Calculated properties

In3P2Sb in I-4m2, neutral Sb vacancy, 30-atom cell, from the pure elements by GGA-PBEsol → defect formation energy 1.26 eV
In4Ga3AlN8 in P3m1, neutral interstitial indium, 48-atom supercell, referenced to the pure elements by MACE-MPA-0 (machine-learned potential) (remark: doubtful: the cell, or its vacuum, may be too small for this result) → defect formation energy 4.71 eV
BiCl in C2/m, neutral Bi vacancy (5-fold site), 24-atom cell, Cl-rich by LDA (remark: doubtful: it includes the strain energy of another functional's geometry) → defect formation energy 0.03 eV
In2GaAlO6 in R3, neutral aluminum-on-indium antisite defect (site 1 of 2), 40-atom supercell, referenced to the pure elements by PBE+D3 (remark: doubtful: it includes the strain energy of another functional's geometry) → defect formation energy -3.32 eV
CrSiTe3, neutral Cr-on-Si antisite in a sheet, 30-atom cell, from the pure elements by r²SCAN → defect formation energy 0.98 eV
ordered MoSe1.75Te0.25 in Pm, neutral vacant molybdenum site (site 2 of 4), 24-atom supercell, referenced to the pure elements by LDA (remark: doubtful: it includes the strain energy of another functional's geometry) → defect formation energy 4.83 eV
K2Sb4S7 in C2/c, neutral antimony-on-potassium antisite defect, 26-atom supercell, referenced to the pure elements by rev-vdW-DF2 (remark: doubtful) → defect formation energy 3.04 eV
Zr6CN5 in P2/m, neutral vacant nitrogen site (site 3 of 3), 24-atom supercell, referenced to the pure elements by GGA-PBEsol → defect formation energy 3.54 eV